[r2SCAN+rVV10] monoclinic Na₂ScCrSe₄ (P2/m), Cl on the Se site (next to 1 Cr, 3 Na and 2 Sc), 1 out of 16: total spin moment per cell = 13 Bohr magnetons, maximum local spin moment = 3.619 Bohr magnetons
[HSE06] trigonal PtAg₂ (P-3m1), (10-11) slab, film thickness 6.9 Å: density of states N(E) averaged over approximately E_F ± 0.2 eV = 0.328 states/eV per atom
[HISS] tetragonal SrBiSe₂F (P4/nmm), atomically thin sheet, 1L: conduction-band effective mass = 0.11 m_0
[HSE06] orthorhombic Ga₄PAs₂Sb (Amm2), neutral missing Sb atom, 32-atom supercell: theoretical max. energy gap near E_F = 0.578 eV, theoretical energy gap between occupied and unoccupied states = 0.000 eV
[r²SCAN] monoclinic indium tantalate (C2/m): E_form = -2.60 eV/atom
[optB88-vdW] hexagonal Zr₃IrNi₂Zn₃ (P-62m): density of states N(E) averaged over approximately E_F ± 0.4 eV = 0.754 states/eV per atom
[r²SCAN] monoclinic La₃FeAu (C2/m), (0 1 0) slab, film thickness 5.7 Å: density of states N(E) averaged over approximately E_F ± 0.2 eV = 0.729 states/eV per atom, spin polarization ratio near the Fermi energy = -11.66 %, maximum local spin moment = 0.837 Bohr magnetons
[r²SCAN] orthorhombic LaPd₂Au (Pmma): E_form = -0.80 eV/atom
[r²SCAN] rhombohedral Sn₂SSe (R3m), neutral missing Sn atom (next to 3 Se), relative to the pure elements, supercell of 28 atoms (remark: doubtful: it includes the strain energy of another functional's geometry): defect formation energy = 0.80 eV
[HSE06] tetragonal SrRhPdP₂ (I-4m2), (1 0 0) slab, film thickness 4.1 Å (remark: doubtful: it includes the strain energy of another functional's geometry): specific surface energy = 0.77 J/m2
[r2SCAN+SOC] hexagonal Zr₃N₂S (P6₃/mmc), Se on the S site, 1 out of 6: substitutional energy = 0.98 eV
[r²SCAN] orthorhombic RbKAu₂ (Amm2), (1 1 0) slab, film thickness 10.0 Å: specific surface energy = 0.22 J/m2
[HSE06] tetragonal Ba₂CaCu₂ZnO₆ (P4/mmm), (1 0 1) slab, film thickness 3.7 Å (remark: doubtful: it includes the strain energy of another functional's geometry): specific surface energy = 0.62 J/m2
[PET-OMat-S (machine-learned potential)] tetragonal Ti₃InAl₂ (P4/mmm): mean atomic volume = 17.2 Å³/atom
[r²SCAN] rhombohedral Cd₁₈SnSe₁₇ (R3m): maximum local spin moment = 0.501 Bohr magnetons
[r²SCAN] rhombohedral Mn₂FeMoO₆ (R3), N on the O site (site 1 of 2), 1 out of 24 (remark: doubtful: the cell isn't fully relaxed): density of states N(E) averaged over approximately E_F ± 0.4 eV = 0.328 states/eV per atom, spin polarization ratio near the Fermi energy = -39.70 %, total spin moment per cell = 47 Bohr magnetons, maximum local spin moment = 4.135 Bohr magnetons
[SCAN+rVV10] Pd₄Ni, (001) slab, ~9 Å slab cut parallel to {100} of the cubic parent structure, with Pt occupying the outermost Pd sites: net spin moment = 0.48 μ_B/atom
[MS-B86bl] cubic Mn₂CoGe (F-43m) (remark: doubtful: the run may have ended in a false, metastable or unconverged electronic or spin state): density of states N(E) averaged over approximately E_F ± 0.4 eV = 0.851 states/eV per atom, spin polarization ratio near the Fermi energy = -46.20 %, maximum local spin moment = 3.585 Bohr magnetons
[SevenNet-l3i5 (machine-learned potential)] orthorhombic Ni₃Ag₅ (Cmmm): Hill shear modulus = 36.94 GPa, E_VRH = 101.1 GPa, largest normal-mode wavenumber at the simulation cell's Brillouin-zone center = 215.8 cm^-1, Poisson's ratio (Hill) = 0.368, v_L (polycrystal) = 4.286 km/s, polycrystalline transverse sound velocity = 1.960 km/s
[PBEsol] trigonal Y₃Zr₂N₄ (P-3m1), neutral missing Y atom (6-fold site), relative to the pure elements, supercell of 36 atoms: defect formation energy = 4.77 eV
[HSE06] hexagonal MgScGa (P6₃/mmc), neutral missing Ga atom, relative to the pure elements, supercell of 36 atoms (remark: doubtful: it includes the strain energy of another functional's geometry): defect formation energy = 2.42 eV
[PBEsol] monoclinic rubidium hydrosulfide (P2₁/m), neutral missing H atom, 36-atom supercell (remark: doubtful): maximum local spin moment = 0.773 Bohr magnetons
[PBEsol] monoclinic Sr₂In₂O₅ (C2/m), (1 0 0) slab, film thickness 19.2 Å: valence band maximum below the vacuum level = 4.12 eV
[r²SCAN] NdTlSe2 (R-3m) (remark: not the ground state): mean atomic volume = 30.9 Å³/atom
[HSE06] cubic Ti₄Co₇Ge₆ (Im-3m), Ga on the Co site (6-fold site), 1 out of 14: substitutional energy = 3.38 eV
[HSE06] hexagonal HfZrAsP (P6₃mc), Cl on the P site, 1 out of 8: substitutional energy = 2.53 eV
[GAM] Pd₂Zn₅, (100) slab, about 13 Å thick, with mercury in place of the outermost zinc: work function = 4.22 eV
[r2SCAN+D3(BJ)] ZrSe2 (P-6m2), sheet, 2 layers: energy of cleavage = 0.33 J/m2
[PBEsol] Fe2CoPtNi2 (P4mm) (remark: without LO-TO splitting): ω_max(Γ) = 285 cm^-1
[r2SCAN+SOC] hexagonal ZrCuSn (P-6m2), As on the Sn site, 1 out of 12: substitutional energy = -0.51 eV
[DD-r2SCANH] orthorhombic Ga₄TeSe₃ (Pmn2₁): theoretical max. energy gap near E_F = 1.857 eV, theoretical energy gap between occupied and unoccupied states = 1.857 eV
[revM11] monoclinic CdGa₂Se₂Te₂ (C2), Sb on the Te site, 1 out of 10: theoretical max. energy gap near E_F = 5.557 eV, theoretical energy gap between occupied and unoccupied states = 5.557 eV, total spin moment per cell = 1 Bohr magnetons